Computed values

- Na₂LiRhCl₆ (R3): DFT-r2SCAN hole mass (in the ab plane) 6.3 m_e, hole mass (along c) 9.0 m_e
- CsHgScCl₆ (P312): r2SCAN+rVV10 hole mass (in the ab plane) 6.6 m_e, hole mass (along c) 20 m_e
- C₁₀H₁₄Cl₂CoN₂O₂ (P1̄): r2SCAN+rVV10 hole mass (at 2° from c) 18 m_e
- BaH2 (P63/mmc): DFT-r2SCAN hole mass (in the ab plane) 0.29 m_e, hole mass (along c) 3.9 m_e